tetragonal Mg3Sr5 (P4/mmm); DFT-r2SCAN; imaginary part of the interband dielectric function at 0.5 eV: 51; imaginary part of the interband dielectric function at 0.75 eV: 23; imaginary part of the interband dielectric function at 1 eV: 18; imaginary part of the interband dielectric function at 1.25 eV: 17; imaginary part of the interband dielectric function at 1.5 eV: 10; imaginary part of the interband dielectric function at 2 eV: 4.3
BaAg2Sn2 (I4/mmm); DFT-r2SCAN; imaginary part of the interband dielectric function at 3 eV: 7.9; imaginary part of the interband dielectric function at 5 eV: 5.8
cubic GaPd2Mg3 (Fd-3m); DFT-r2SCAN; imaginary part of the interband dielectric function at 3 eV: 11; imaginary part of the interband dielectric function at 5 eV: 3.7
orthorhombic Zn4YSi2 (Cmmm); DFT-r2SCAN; imaginary part of the interband dielectric function at 0.5 eV: 63; imaginary part of the interband dielectric function at 0.75 eV: 54; imaginary part of the interband dielectric function at 1 eV: 49; imaginary part of the interband dielectric function at 1.25 eV: 44; imaginary part of the interband dielectric function at 1.5 eV: 34; imaginary part of the interband dielectric function at 2 eV: 27